Calculated properties

## garnet Y3Al5O12, migration of the magnesium interstitial, +2 charge state
r²SCAN results
Em (3D): 0.94 eV

## rutile tin(IV) oxide, migration of the antimony interstitial, +3 charge state
r²SCAN results
ΔEm ([1 -1 0] direction): 1.44 eV
upper limit of the migration energy for three-dimensional diffusion: 1.73 eV